We ran DFT (LDA) on MoWNi8 [P4/m] (remark: doubtful: it includes the strain energy of another functional's geometry) and found that its alloy formation enthalpy from the I4/m parent compounds MoNi<sub>4</sub> and WNi<sub>4</sub> is 0.008 meV atom⁻¹.